r²SCAN+rVV10 predicts that the reaction Ga-O + H2 → Ga-H + H-O of one molecule with one Ga-O bond in InGaZnO4 glass (at one 1.86 Å bond picked as typical, with the attacked Ga bonded to 4 O, and the leaving O to 2 Ga, 1 Zn and 1 In at angles of 83°, 98° and 116° to the bond, in the product) (remark: a learned potential made the glass; other bonds change too; reducing the cations instead may be far more favourable; the attacked bond doesn't fully break) has a net atomic charge on the attacked Ga (Bader) of 1.65 e, a Bader charge of the leaving oxygen of -1.32 e, a Bader charge on the attacking H atom of the molecule of -0.32 e and a net Bader charge on the transferring H of 0.65 e.
r²SCAN+rVV10 gives the reaction Ga-O + H2O → Ga-OH + H-O of one molecule with one Ga-O bond in Ga2O3 glass (single 1.89 Å bond screened for a low-energy TS, first shell of attacked Ga: 5 O, of leaving O: 3 Ga at 103° and 118° to the bond, molecule at the site but not yet reacted) (remark: a learned potential made the glass; other bonds change too) a net atomic charge on the attacked Ga (Bader) of 1.96 e, a Bader charge of the leaving oxygen of -1.26 e, a Bader charge on the O atom of the molecule of -1.31 e and a net Bader charge on the transferring H of 0.66 e.